DFT results

Formula  Symmetry  System  Theory  Remark  Result  experimental value
cubic GdCu₆O₈I  Fm3̄m  -  r2SCAN+U  without scattering by electrons or spins; metallic, and in good metals electrons carry most of the heat; the lattice part leaves out scattering by electrons, so may be too high  lattice thermal conductivity along the a axis at 300 K from the Boltzmann transport equation with r2SCAN+U 11.24 W m⁻¹ K⁻¹; r2SCAN+U phonon thermal conductivity in the b direction at 300 K from the Boltzmann transport equation 11.24 W m⁻¹ K⁻¹; phonon thermal conductivity in the c direction at 300 K from the BTE with r2SCAN+U force constants 11.24 W m⁻¹ K⁻¹; largest eigenvalue of κ_lat (r2SCAN+U, phonon BTE, T = 300 K) 11.24 W m⁻¹ K⁻¹; average lattice thermal conductivity of the isotopically pure crystal at 300 K (BTE, r2SCAN+U) 11.39 W m⁻¹ K⁻¹  -
Ba(O2)2  C2/c  (11-1) surface  r2SCAN+rVV10  -  WF 5.27 eV  -
orthorhombic ZrCoBe  Pnma  -  r2SCAN, harmonic  -  r2SCAN frequency of the lowest optical mode at Γ (negative values denote imaginary frequencies) 118 cm^-1; r2SCAN maximum zone-center phonon frequency without the nonanalytic correction 504 cm^-1; ω_min at cell-doubling q-points (r2SCAN, negative if imaginary) 69 cm^-1; largest imaginary phonon frequency (r2SCAN, given as negative, 0 if none) 0 cm^-1; highest phonon frequency calculated with r2SCAN 507 cm^-1; mode-averaged phonon frequency ω_avg from the r2SCAN meta-GGA 265 cm^-1  -
trigonal LuCuTe₂  P3m1  -  r2SCANh  -  magnetization M 0.00 μB per atom  -
A15 V₃Ir  -  -  Eliashberg theory (on r2SCAN's linear response, with PBEsol's spin-orbit correction)  -  linear specific heat coefficient γ_el (r2SCAN, incl. any SOC correction) 4.95 mJ/(mol K²); anisotropic Migdal–Eliashberg critical temperature T_c (r²SCAN, SOC-corrected where applicable) 0.0 K; electron-phonon coupling parameter λ_el-ph 0.23; isotropic Eliashberg T_c 0.0 K; λ × mean-squared phonon energy from r2SCAN (SOC correction included, if any) 185 meV²; r2SCAN logarithmically averaged phonon energy ħω_log, with the spin-orbit coupling correction if any 25.6 meV  superconducting temperature = 1.39 K (A15)
CdInSbTe  R3m  -  Boltzmann equation in r2SCAN  -  off-diagonal fraction κ_OD/κ_L at 300 K (BTE, r2SCAN) 0.86 %; κ_ph anisotropy (most conductive over least conductive direction) at T = 300 K in r2SCAN 1.05; lowest directional κ_L at 300 K (r2SCAN) 5.80 W m⁻¹ K⁻¹; r2SCAN average phonon linewidth-to-frequency ratio at 300 K 1.6 %; orientation-averaged phonon thermal conductivity at 300 K from r²SCAN Boltzmann transport calculations 5.98 W m⁻¹ K⁻¹  -
YRe2SiC  Pnma  -  anisotropic Eliashberg theory in r2SCAN  -  anisotropic Eliashberg T_c (r2SCAN) 0.0 K  -
cubic Ca₃Co₄Ge₄  I4̄3m  -  r²SCAN  -  formation enthalpy -0.44 eV atom⁻¹  -
Cu2CdSiTe2S2  C2  -  r²SCAN  -  formation enthalpy -0.40 eV atom⁻¹  -
rhombohedral Li₃Sc₅O₈  R3̄m  -  isotropic Eliashberg theory in r2SCAN  -  r2SCAN-based isotropic Migdal–Eliashberg critical temperature corrected for spin-orbit interaction where applicable 3.5 K  -
rhombohedral CaZnTeS  R3m  (101̄4) face  r²SCAN  -  surface energy γ 0.40 J/m²  -
tetragonal AgMg₂GaS₄  I4̄2m  temperature: 300, mass of: Mg, mass: 9.0  Boltzmann equation in r2SCAN, with Mg's mass set to 9  -  average lattice thermal conductivity at 300 K (BTE, r2SCAN) with the atomic mass of one element changed 3.36 W m⁻¹ K⁻¹; lattice thermal conductivity along the most conductive direction at 300 K (BTE, r2SCAN, atomic mass of one element changed) 3.57 W m⁻¹ K⁻¹; κ_lat along the lowest-conductivity axis (T = 300 K, BTE, r²SCAN, mass of one atomic species changed) 2.93 W m⁻¹ K⁻¹; κ_L,max/κ_L,min at 300 K (r²SCAN, BTE, mass of one element modified) 1.22; isotopically pure average lattice thermal conductivity at 300 K (r2SCAN, BTE, one element's mass changed) 3.42 W m⁻¹ K⁻¹; average frequency-normalised phonon broadening at 300 K from Boltzmann transport in r2SCAN with a modified mass for one element 1.82 %  -
tetragonal Cu₂ZnSiSe₄  I4̄2m  -  r2SCAN+rVV10  -  calculated band gap 0.82 eV  Cu2ZnSiSe4 (wurtz-stannite, Pmn21): band gap = 2.15 eV (indirect, E perpendicular to c, extrapolated to 0 K)
monoclinic Te₂O₅  P2₁  -  AMSET without the carriers' screening of phonons (r2SCAN's bands fitted to HSE06's, with spin-orbit coupling)  -  relative contribution of polar optical phonons to electron scattering in the pure crystal at 900 K 89 %; ratio of the maximum n-type power factor along the best axis to the worst-axis power factor at the same carrier concentration (AMSET, 900 K) 93.9; maximum n-type power factor along the best axis at 900 K (AMSET) 5.7 μW/(cm K²); electrical conductivity at an electron concentration of 10¹⁹ cm⁻³ and 900 K (AMSET) 3 S/cm; AMSET carrier mobility at an n-type doping level of 10¹⁹ cm⁻³ and T = 900 K 2 cm²/(V s)  -
tetragonal ScMgGa₂  P4/mmm  -  r²SCAN  -  modulus of rigidity 61 GPa; Young's modulus E 143 GPa  -
chalcopyrite CdSnP₂  I4̄2d  temperature: 300, mass of: P, mass: 74.9  Boltzmann equation in r2SCAN+rVV10, with P's mass set to 74.9  -  average lattice thermal conductivity at 300 K (BTE, r2SCAN) with the atomic mass of one element changed 12.44 W m⁻¹ K⁻¹; lattice thermal conductivity along the most conductive direction at 300 K (BTE, r2SCAN, atomic mass of one element changed) 12.60 W m⁻¹ K⁻¹; κ_lat along the lowest-conductivity axis (T = 300 K, BTE, r²SCAN, mass of one atomic species changed) 12.36 W m⁻¹ K⁻¹; κ_L,max/κ_L,min at 300 K (r²SCAN, BTE, mass of one element modified) 1.02; isotopically pure average lattice thermal conductivity at 300 K (r2SCAN, BTE, one element's mass changed) 12.63 W m⁻¹ K⁻¹; average frequency-normalised phonon broadening at 300 K from Boltzmann transport in r2SCAN with a modified mass for one element 1.22 %  -
monoclinic Sr₃Al₂O₆  C2/c  -  HSE06  -  formation enthalpy -2.98 eV atom⁻¹  Sr3Al2O6 (Pa-3): formation enthalpy = -844.79 kcal/mol, or -3.3303 eV/atom (298 K)
monoclinic Ag₂In₂TeS₃  C2  temperature: 300  HSE06  -  HSE06 BTE lattice thermal conductivity κ_L in the best-conducting direction at 300 K 1.39 W m⁻¹ K⁻¹; κ_L,avg (300 K, isotopically pure, BTE, HSE06) 1.24 W m⁻¹ K⁻¹; proportion of heat-carrying phonon scattering due to 4-phonon interactions at 300 K (Peierls-Boltzmann equation, HSE06 hybrid functional) 25.8 %; MFP below which phonons contribute 50% of κ_lat at 300 K (HSE06, BTE) 60.9 nm; κ_ph(300 K) along a from HSE06 Boltzmann transport calculations 1.36 W m⁻¹ K⁻¹; HSE06 phonon thermal conductivity in the b direction at 300 K from Boltzmann transport theory 1.08 W m⁻¹ K⁻¹  -
rhombohedral ZnPbBiSb  R3m  -  r2SCAN+rVV10  -  magnetization M 0.00 μB per atom  -
tetragonal HgBeTe₂  I4̄2d  -  r²SCAN  -  magnetization M 0.00 μB per atom  -
orthorhombic KLuZnTe₃  Cmcm  -  r²SCAN  -  modulus of rigidity 10 GPa; Young's modulus E 25 GPa  -
InNb3O9  P21  -  r²SCAN  -  aa component of the lattice thermal conductivity tensor at 300 K (BTE with r2SCAN force constants) 1.69 W m⁻¹ K⁻¹; κ_lat,b (300 K, BTE, r2SCAN) 2.10 W m⁻¹ K⁻¹; κ_ph ∥ c (300 K, BTE, r2SCAN) 1.92 W m⁻¹ K⁻¹; thermal-conductivity-weighted median phonon mean free path at 300 K from r2SCAN BTE calculations 2.7 nm; mean κ_lat at 300 K with no phonon–isotope scattering (r2SCAN phonon BTE) 1.90 W m⁻¹ K⁻¹; τ_4ph⁻¹/τ_tot⁻¹ for heat-carrying modes (r2SCAN-BTE, T = 300 K) 13.8 %  -
tetragonal TiWCu  P4/nmm  -  Ziman's formula (on r2SCAN's electron-phonon coupling, with PBEsol's spin-orbit correction)  -  relative temperature coefficient of the electron-phonon resistivity, d(ln ρ)/dT, at 300 K 0.377 % per K  -
Sr2CuGa  Amm2  -  r²SCAN  -  mean atomic volume 29.7 Å³/atom  -